Computed values

As substituting for Cu in stannite Cu2ZnGeSe4 (I-42m) (1 in 8) was studied in HSE06, where its computed width of the largest electronic gap close to EF equals 0.505 eV and its computed HOMO-LUMO gap equals 0.000 eV. In experiments on undoped Cu2ZnGeSe4 (phase not stated), the band gap is 1.63 eV (direct).

Within HISS+SOC, SnGeBi2Se5 (Cm) (remark: doubtful) is found to have a hole effective mass (harmonic mean over directions) of 0.293 m0.

Rb3K2CuAsP (R3m) was studied in r2SCAN, where its bulk modulus B equals 20 GPa.

Within r2SCAN, the Au-Al compound Au2Al (Cmc21) is found to have a formation energy of -0.32 eV atom⁻¹. When Au2Al (γ) is measured, the formation enthalpy is -104.7 kJ/mol.

A neutral H interstitial in Ti2Al (I4/mmm) (27-atom cell, Ti-rich) was studied in LDA (remark: doubtful: it includes the strain energy of another functional's geometry), where its energy of formation equals -1.05 eV.

Within MS-PBEl, TaNbCrRu (P4mm) (remark: doubtful: it includes the strain energy of another functional's geometry) is found to have a formation energy of -0.25 eV atom⁻¹.

Within r2SCAN, Ti incorporated on the Sc sublattice (TiSc) in Sc2S2Se (Immm) (1 out of 18) is found to have an energy of substitution of 1.91 eV.

Within HSE06+D3(BJ), BaH5O3Cl (P4/nmm) is found to have a computed width of the largest electronic gap close to EF of 6.695 eV and a computed HOMO-LUMO gap of 6.695 eV.

Within r2SCAN, the (11-20) Cd4HgS4Se surface (R3m) (d_slab = 6.2 Å) is found to have a surface energy γ of 0.42 J/m².

The (111) surface of Mg2Sc6O (magnesium scandium oxide) (Fm-3m) (d_slab = 15.6 Å) was studied in HSE06, where its WF equals 3.91 eV.

Within BEEF-vdW, ordered Ta7Si0.5Ge0.5 (Cmmm) (remark: doubtful: it includes the strain energy of another functional's geometry) is found to have a formation energy of -0.01 eV atom⁻¹.

the Ti-Mo-Fe compound Ti2MoFe (P4/mmm) was studied in EAM (force field), where its second-order elastic constant C44 equals 91.72 GPa, its Poisson's ratio (Voigt–Reuss–Hill average) equals 0.308, its polycrystalline longitudinal sound velocity equals 5.958 km s⁻¹, its transverse acoustic velocity vT in polycrystalline form equals 3.139 km s⁻¹ and its θD from the mean sound velocity equals 420.4 K.